Task: estimate the DFT-r2SCAN result for In₅GaAs₃Sb₃ in Pmm2, no. 25 (with the lattice vectors of GaIn₅P₃Sb₃) (remark: doubtful: the gap is so narrow that the bands may be crossed or inverted).
Answer: calculated smallest direct gap 0.071 eV